* SnNiAu (P-62m, No. 189): r2SCAN lattice constant a 7.395 Å, c lattice constant 3.203 Å, density ρ 12.30 g/cc, ⟨d<sub>NN</sub>⟩ 2.660 Å, shortest bond length from Sn to its first coordination sphere 2.604 Å, maximum distance from Sn to its first-shell neighbors 3.203 Å
* Au3Cu2 (P-3m1), +3.6% uniaxial strain along [11-20]: r2SCAN lattice constant a 4.193 Å, c lattice constant 5.244 Å, density ρ 14.50 g/cc, ⟨d<sub>NN</sub>⟩ 2.592 Å, shortest bond length from Au to its first coordination sphere 2.591 Å, maximum distance from Au to its first-shell neighbors 3.165 Å
* K2Ag2TiS4 (C2): r2SCAN formation enthalpy -1.04 eV/atom
* K4Na2PBi (P-6m2), on the lattice of K4Na2AsBi: PBEsol G<sub>H</sub> 8.47 GPa, Hill-averaged Young's modulus 21.15 GPa, C11 27.09 GPa, C12 10.99 GPa, C13 6.27 GPa, C33 25.45 GPa
* Zn<sub>2</sub>Cd<sub>3</sub>MgTe<sub>6</sub> (P3m1, No. 156): PBEsol effective mass of electrons 0.08 mₑ
* PtInSi (P4/nmm), +1.5% uniaxial strain along [110], other dimensions held: r2SCAN electronic DOS in a window of about ±0.2 eV centered on the Fermi energy 0.306 states/eV per atom, strain energy 2.331 meV atom⁻¹, uniaxial stress (+ tensile, − compressive) 2.513 GPa
* Nb<sub>6</sub>Co (I4/mmm, No. 139), ε_[001] = +1.5%, uniaxial: r2SCAN mean ε<sub>trans</sub> -0.467 %
* Hg<sub>2</sub>CdMgSe<sub>4</sub> (P-1, No. 2), biaxially strained by +2.4% in the (010) plane: PBEsol+D3(BJ) calculated band gap 1.23 eV